According to r2SCAN with a full core hole, an O atom (neighbours Ga at 1.82 Å (which has 4 O), Zn at 2.04 Å (4 O), In at 2.14 Å (6 O), Zn at 2.24 Å (4 O)) in amorphous InGaZnO<sub>4</sub> generated with a cooling rate of 3 K/ps (no defects, quench #3, broadening = 1 eV, energy calibrated to expt. ZnO peak) (remark: not checked against measurements; a learned potential made the glass) has an O K-edge absorption intensity at the top of peak 1 of 2 (as a cross section) of 1.39 Mb and a σ<sub>peak</sub> (O K-edge, 2nd of 2 peaks) of 0.51 Mb.